Simulation summary

We ran r²SCAN on La4RhSn (P21/m) and found that its La 5d orbital occupancy per atom is 2.1, its EF-referenced center of mass of the occupied La 5d partial DOS is -1.56 eV, its La 4f orbital occupancy per atom is 0.1, its EF-referenced center of mass of the occupied La 4f partial DOS is -1.55 eV, its Rh 4d orbital occupancy per atom is 8.2 and its EF-referenced center of mass of the occupied Rh 4d partial DOS is -2.76 eV.
When orthorhombic Y2Ga3Ge (Pmm2) is calculated with r²SCAN, the formation energy per atom is -0.76 eV per atom.
We ran r²SCAN on cubic CaLaAu2 (Fm-3m) and found that its reflectance trough wavelength is 440 nm and its R at the reflectance dip is 16 %.
When orthorhombic MgRu5Ga6 (Immm) is calculated with r²SCAN, the average QTAIM atomic volume of Mg is 5.2 Å^3, the average QTAIM atomic volume of Ru is 17.6 Å^3 and the average QTAIM atomic volume of Ga is 12.3 Å^3.